First-principles data

| Compound | Space group | Theory | Result |
|---|---|---|---|
| NH6AsO4 | I-42d | DFT-r2SCAN | distance between the nearest nitrogen and hydrogen atoms 1.03 Å; distance between the nearest hydrogen and oxygen atoms 1.20 Å; distance between the nearest arsenic and oxygen atoms 1.69 Å |
| triclinic Cr2Se3 | P-1, No. 2 | DFT-r2SCAN | distance between the nearest chromium and selenium atoms 2.45 Å |
| tetragonal O2Pb | I4_1/amd, No. 141 | DFT-r2SCAN | distance between the nearest lead and oxygen atoms 2.17 Å |
| orthorhombic Ga3Zn3Zr2 | Pmmm, No. 47 | DFT-r2SCAN | Zn–Zn nearest-neighbor distance 2.79 Å; distance between the nearest zinc and gallium atoms 2.81 Å; distance between the nearest zirconium and gallium atoms 2.82 Å |
| monoclinic CuO6SnTe | C2/c, No. 15 | r2SCAN+U | distance between the nearest tellurium and oxygen atoms 1.91 Å; distance between the nearest copper and oxygen atoms 1.99 Å; distance between the nearest tin and oxygen atoms 2.02 Å |
| tetragonal Au2CaGe2 | I4/mmm, No. 139 | DFT-r2SCAN | distance between the nearest gold and germanium atoms 2.69 Å; distance between the nearest calcium and gold atoms 3.21 Å |
| tetragonal Au6GeMg | I4/mmm, No. 139 | DFT-r2SCAN | Au–Au nearest-neighbor distance 2.82 Å; distance between the nearest magnesium and gold atoms 2.83 Å; distance between the nearest gold and germanium atoms 2.86 Å |
| cubic AuNi4Zr | F-43m, No. 216 | DFT-r2SCAN | Ni–Ni nearest-neighbor distance 2.39 Å; distance between the nearest nickel and gold atoms 2.81 Å; distance between the nearest zirconium and nickel atoms 2.81 Å |
| orthorhombic Ce3O7Zr | Cmcm, No. 63 | r2SCAN+U | distance between the nearest zirconium and oxygen atoms 2.10 Å; distance between the nearest cerium and oxygen atoms 2.27 Å |
| monoclinic DyI6Na3 | C2, No. 5 | r2SCAN+rVV10 | distance between the nearest dysprosium and iodine atoms 3.03 Å; distance between the nearest sodium and iodine atoms 3.14 Å |
| ScPd2 | C2/m | DFT-r2SCAN | distance between the nearest scandium and palladium atoms 2.75 Å |
| hexagonal B2Ni13Pr3 | P6/mmm, No. 191 | DFT-r2SCAN | distance between the nearest nickel and boron atoms 2.04 Å; Ni–Ni nearest-neighbor distance 2.43 Å; distance between the nearest praseodymium and nickel atoms 2.89 Å |